According to RPBE//r2SCAN+rVV10, the etch step *SnF + HF(g) → *SnF-F + H (on 1 O) (HF splitting its H-F bond; once the site has reacted with 1 HF) on clean rutile SnO<sub>2</sub>(110) surface (1.29 nm² cell) (remark: not checked against measurements; sensitive to the slab's thickness) has an adsorption energy of the pre-reaction complex (negative if exothermic) of -0.55 eV and a ΔE (separated reactants → product) of -0.05 eV.